Simulation summary

At the RPBE//rev-vdW-DF2 level, the reaction BC* → B* + C* on Ru(10-15) (remark: not checked against measurements) shows a surface reaction energy ΔE, each adsorbate in its own cell of -0.16 eV.

At the optB88-vdW//rev-vdW-DF2 level, the reaction cyclo[CH(O)CHCHCHCHCH]* → cyclo[CCH(O)CHCHCHCH]* + H* on Mo(111) (remark: not checked against measurements) shows a surface reaction energy ΔE, each adsorbate in its own cell of -0.20 eV.